{"formula": "cubic AgAuTi6", "sg": "Pm-3", "xc": "r²SCAN", "lattice parameter along the a axis [Å]": 5.104, "mass density [g cm⁻³]": 7.394, "mean nearest-neighbor separation [Å]": 2.615}
{"formula": "orthorhombic Pb4Se2SnTe3", "sg": "Imm2", "xc": "HSE06", "volume per atom [Å³ per atom]": 32.0}
{"formula": "trigonal ordered Mg0.5Cd0.5S", "sg": "P3m1", "case": "(10-10) in-plane biaxial strain of +2%", "xc": "GGA-PBEsol", "volume per atom [Å³ per atom]": 24.1}
{"formula": "hexagonal AsCHf2", "sg": "P6_3/mmc", "xc": "PBEsol+SOC", "volume per atom [Å³ per atom]": 15.4}
{"formula": "hexagonal B3ReU", "sg": "P6_3/mmc", "xc": "HSE06", "remark": "doubtful: the average over energy may be far from the value at the Fermi level itself, and can even change the other way", "density of states N(E) averaged over approximately E_F ± 0.2 eV [states/eV per atom]": 0.319}
{"formula": "cubic F6RhTl2", "sg": "Fm-3m", "case": "uniaxial [110] strain of -3%", "xc": "r²SCAN", "mass density [g cm⁻³]": 6.731, "mean nearest-neighbor separation [Å]": 2.140, "smallest first-neighbour distance of rhodium [Å]": 1.902, "longest Rh–X distance (X = first-shell neighbor) [Å]": 1.957, "average transverse strain [%]": 2.455}
{"formula": "orthorhombic OS3Sc2Sr", "sg": "Cmc2_1", "case": "+2.25% biaxial (001) strain at constant perpendicular cell length", "xc": "r²SCAN", "strain-induced change in total energy [meV/atom]": 8.221, "average in-plane stress (tensile positive) [GPa]": 2.830}
{"formula": "tetragonal Ru2V3", "sg": "P4/mmm", "xc": "r²SCAN", "remark": "doubtful: it includes the strain energy of another functional's geometry", "formation enthalpy [eV atom⁻¹]": -0.31}